Compound, Symmetry, Case, Method, "d_min(B–P), q = +4 [Å]", Magnitude of the B displacement from its lattice site for defect charge +4 [Å], "d_min(B–Al), q = +1 [Å]", Magnitude of the B displacement from its lattice site for defect charge +1 [Å], "d_min(B–Al), q = 0 [Å]", Magnitude of the B displacement from its lattice site for defect charge 0 [Å]
ordered In0.25Al0.75P, P-43m, "boron incorporated on the phosphorus sublattice, ordered phase of the alloy", DD-RSH-CAM, 2.04, 2.04, 2.32, 0.06, 2.18, 0.08